DFT results

the BN/MoSe₂ vdW heterojunction was studied in r²SCAN+rVV10 with HSE06 band edges (remark: this method failed a lab check: barrier for holes), where its valence-band offset (MoSe₂ minus BN) equals 1.10 eV.

Ta₄AlC₃(0001) grown on RhSi(110) was studied in r²SCAN+rVV10, where its interfacial work of separation equals 4.03 J/m², its shortest distance across the interface equals 2.46 angstrom and its contact potential difference equals -0.221 eV.

Within r²SCAN+rVV10 with HSE06 band edges, a Bi₂Te₃(0001)/As₂S₃(010) junction is found to have a valence-band offset (Bi₂Te₃ minus As₂S₃) of 0.826 eV and a conduction-band offset (Bi₂Te₃ minus As₂S₃) of -1.62 eV.

Within r²SCAN+rVV10, SnF₄(001) grown on cubic SrZrO₃(100) is found to have an interfacial work of separation of 0.654 J/m², a shortest distance across the interface of 2.31 angstrom and an interfacial dipole shift of 2.13 eV.